Calculated properties

monoclinic ZnCu4Rh (space group No. 12)
functional: DFT (r2SCAN)
color coordinate L*: 84
color coordinate a*: -1
b*: 3
CIE 1976 a,b chroma: 3

orthorhombic PdRhGe2 (space group No. 26)
functional: DFT (r2SCAN)
bulk elastic modulus: 154 GPa

Ba3Ga2Sn2 (space group Immm)
functional: DFT (r2SCAN)
hyperbolic window width: 0.18 eV
mean imaginary part of the interband dielectric function from 800 to 2500 nm: 11

monoclinic C19H13Br2N3O2 (space group No. 15)
functional: r2SCAN+rVV10
volume per atom: 11.2 Å3/atom